r²SCAN gives interstitial H near the interface of SiO2 on GaN(1-100) (1.3 Å into the GaN from interface 2, bonded to 1 N at charge +1, bonded to 3 Ga at charge -1, Fermi level at the VBM of GaN, against H2 molecules) (remark: one site in one model; the H stays a proton, with its electrons on the stack's own atoms; not checked against measurements) an E_form(q = 0) of 1.95 eV.
PBEsol ΔSCF on r2SCAN+rVV10 geometries predicts that a surface Hf atom (bonded to 4 F and O, and to 2 N of the adsorbate; 0.4 Å above the adsorbate-free surface's top heavy atom) beside intact adsorbed Ta(NMe2)5 on fluorinated monoclinic HfO2(-111), with 18.3 F per nm² (coverage 0.76 per nm²) (remark: its lab check passed, but had no case like this; the surface is metastable, as it has a lower form; a bond of the surface opens; less sure for a transition metal in a compound) has a Hf 4f7/2 binding energy shift relative to the substrate peak of 0.75 eV.
r2SCAN+rVV10 with HSE06 band edges predicts that Ru_Mg in ordered Mg0.5Zn0.5Se (P-4m2) (ordered alloy) has a ZPL position for electron capture by a center of charge +2 of 2.18 eV, a Franck-Condon shift dFC for capture of an electron by a center of charge +2 of 0.34 eV, an average phonon energy ⟨ħω⟩ for electron trapping at a defect of charge +2 of 22 meV, a Huang–Rhys factor (lower bound) for electron capture in the +2 charge state of 15.5, a classical NMP barrier (e⁻ capture, initial charge state +2) of 2.54 eV and a spectral width of the emission at T = 300 K (e⁻ capture, initial q = +2) of 0.32 eV.
r2SCAN+rVV10 gives the etch step (*O)2Si(OH)2 + H2O(g) + H2O(g) → (*O)Si(OH)3 + *OH + H2O(g) (H2O breaking the Si-O back bond, with a second H2O as the proton's relay; once the site has reacted with 1 H2O) on α-quartz SiO2(10-10) with 7.6 vicinal silanols per nm² (cell area 1.31 nm²) (remark: charges from the smooth valence density) an AIM atomic charge of the reacting Si at the TS geometry of 3.24 e.
RPBE//rev-vdW-DF2 predicts that the reaction Si2Cl6* → 2 SiCl3* on Si-terminated TaSi2(10-12) precovered with 11.8 Si per nm² (1.53 nm² cell) (remark: the reactant is unbound in this method, so this means little) has a transition-state energy relative to the adsorbed reactant of 2.35 eV.
RPBE//r2SCAN+rVV10 predicts that the reaction N-H* + Al(OMe)3 → N-Al(OMe)2* + MeOH (first ligand exchange) on β-Si3N4(0001) surface with 6.0 NH2/nm² and 6.0 NH/nm² (cell area 1.50 nm²) (remark: r2SCAN+rVV10 missed its lab check on barriers; a higher saddle may lie on the way; a lower path may exist) has a transition-state energy above the adsorbed reactants of 2.22 eV, an energy of the transition state with respect to the infinitely separated reactants of 1.34 eV and a reverse barrier from the adsorbed products of 0.67 eV.
PBEsol on r2SCAN geometries gives interstitial La in amorphous Mo2C (starting positions at the largest voids, after relaxation, mean over sites) (remark: the same calculation in r2SCAN missed its lab check; a learned potential made the glass; a lower path may be missing; single hops understate the barrier to diffusion) a lowest barrier for a single hop of 2.83 eV and an E_sol(TS) of the lowest-barrier hop, ref. bulk La of 4.10 eV.
DD-RSH-CAM predicts that Ni_Ge in ordered GeSe0.25S0.75 (P-1) (ordered compound, not a random alloy, Wyckoff site 2i, 3 × S at d_avg = 2.44 Å) (remark: this method missed its lab check) has a stable dopant charge state q (the only one) of 0.00 e.
HSE06 on r2SCAN geometries gives interstitial Ir in amorphous SrTiO3 (defect charge 0, energetically preferred site of each cell, arithmetic mean over cells) (remark: not checked against measurements; a learned potential made the glass) an E_sol (ref. free Ir atom) of -3.07 eV.
HSE06 (partly with r2SCAN force constants) + T-matrix and Boltzmann transport gives B_i in ZnO (defect charge +3, conc. 1E20 cm-3, temp. 300 K, relaxation-time approx., w/o free-carrier scattering) (remark: the same calculation in r2SCAN missed its lab check on dopants that give free carriers; the defect's scattering is probably a little low; rough, as an atom is too loosely held to be harmonic) a phonon frequency f_50 at 50% of the accumulated κph of 2.5 THz and a phonon mean free path at 50% cumulative thermal conductivity of 23 nm.
DD-r2SCAN predicts that the V_Te–V_Te pair in ZnTe (energetically preferred configuration in each charge state) (remark: the pair may not be bound; not checked against measurements) has an ε(+4/+2) − Ev of 0.24 eV, a pressure coefficient of the (+4/+2) charge transition level with respect to the valence band edge of -152 meV/GPa and a pressure coefficient of the (+4/+2) transition level relative to the conduction band, as depth below the CBM of 257 meV/GPa.
r2SCAN on HSE06 geometries gives Au_Ga in ZnGaInO4 (P2/m) (Ga and Zn ordered in rows, charge -1, spin 1/2, about Cs symmetry, nucleus: Zn with 5 O at 1.99 to 2.12 Å, 3.13 Å from the atom with the most spin, mean of 2 alike) (remark: the isotropic part lacks core polarization) an isotropic hyperfine coupling constant of ⁶⁷Zn of -4.74 MHz and an axial component (A∥ − A_iso)/2 of the ⁶⁷Zn hyperfine tensor of 0.08 MHz.
optB88-vdW//rev-vdW-DF2 predicts that the reaction Cu(hfac)2* → Cu(CF3C(O)CC(CF3)O)(hfac)* + H* on Al-terminated θ-CuAl2(001) precovered with 1.6 CH3CH(CH2)CH3 per nm² (1.83 nm² cell, hfac: hexafluoroacetylacetonate) (remark: the same calculation in rev-vdW-DF2 missed its lab check on clean surfaces' barriers; the layer has a lower arrangement that the search missed; the surface itself rearranges; the layer rearranges into a lower form than its reference) has a transition-state energy relative to the gas-phase reactant of -4.52 eV and a transition-state destabilisation relative to the clean surface, both energies referenced to the gas (positive = less stable) of -0.06 eV.
r²SCAN gives the V_La–H_i pair in rhombohedral AlLaO3 (R-3c) (charge -2, C2 symmetry, local vibrational mode: the highest of 2, mainly a stretch of O-H) a deuterium isotopic shift Δν in the harmonic approximation (D substituted for the defect H) of -1001.1 cm-1, a H/D wavenumber ratio in the harmonic approximation on deuteration of the defect of 1.375 and a ¹⁶O → ¹⁸O isotope shift of the harmonic frequency for an O atom 0.97 Å from the defect H atom of -11.7 cm-1.
rev-vdW-DF2 gives an ordered monolayer of the phosphonic acid C12H27O3P (R-PO(OH)2 → RPO3H* + ½ H2, R = dodecyl) on adsorbate-free Cu(110) surface (packing density 3.19 molecules/nm², 2 per supercell) a no. of gauche bonds in tails of 0 per cell, a mean count of surface attachment bonds of 3.5 per molecule and a mean bonding distance between oxygen in the molecule and copper in the surface of 2.13 Å.
r²SCAN gives an O atom (bonded to 1 Ga and 3 Zn; 2.81 Å from the defect) at an O vacancy holding one H (charge -1; as H on metal; the missing O was bonded to 1 Ga and 3 Zn; nearest metals Ga at 1.7 Å, Zn at 1.8 Å, Zn at 2.3 Å, Zn at 2.6 Å and Zn at 3.1 Å) in a-GaZnO (Ga:Zn = 1:5) (remark: not checked against measurements; a learned potential made the glass; it may ionize in a larger cell; metals trap two of the electrons, and in HSE06 such forms are almost never as stable as charge +1; without the cell's charged background, about 0.2 eV higher per unit of positive charge; with the core hole its sign may differ) an O 1s binding energy shift without final-state effects, relative to the O average in the defect-free film of 0.44 eV and an initial-state oxygen 1s core-electron binding energy minus that of the same atom without the defect of -0.20 eV.